At the DFT (r2SCAN) level, cubic Ho6Zn23 in Fm-3m shows an absorptive part of the interband relative permittivity at 0.5 eV of 54, an absorptive part of the interband relative permittivity at 0.75 eV of 46, an absorptive part of the interband relative permittivity at 1 eV of 44, an absorptive part of the interband relative permittivity at 1.25 eV of 43, an absorptive part of the interband relative permittivity at 1.5 eV of 40 and an absorptive part of the interband relative permittivity at 2 eV of 24.
At the DFT (r2SCAN) level, orthorhombic Nb6WMo in Amm2 shows an absorptive part of the interband relative permittivity at 0.5 eV of 65, an absorptive part of the interband relative permittivity at 0.75 eV of 23, an absorptive part of the interband relative permittivity at 1 eV of 17, an absorptive part of the interband relative permittivity at 1.25 eV of 18, an absorptive part of the interband relative permittivity at 1.5 eV of 20 and an absorptive part of the interband relative permittivity at 2 eV of 21.